{"formula": "CrCoBa2O5", "sg": "Ima2, #46", "xc": "PBE+U", "volume [Å³ per atom]": 16}
{"formula": "InRuS4", "sg": "P21/c, #14", "xc": "MACE-MPA-0 (machine-learned potential)", "remark": "without LO-TO splitting", "highest zone-center phonon [cm⁻¹]": 359}